According to AM05, BaSrCl4 (P4/mmm) has a V/N of 30.5 A^3/atom.
According to PET-OMat-S (machine-learned potential), La₃FeIn (Pm3̄m) has a polycrystalline longitudinal sound velocity of 2.780 km s⁻¹, a polycrystalline shear wave velocity of 1.234 km s⁻¹ and a Debye temperature from elastic wave velocities of 133.8 K.